How well do first-principles methods describe BaCu (P63/mmc)?

Lattice constant c. Calculations give 16.56 Å with r2SCAN and 16.7 Å with PBE. Measurements give 16.25 Å.

Lattice constant a. Calculations give 4.461 Å with r2SCAN and 4.486 Å with PBE. Experiment gives 4.499 Å.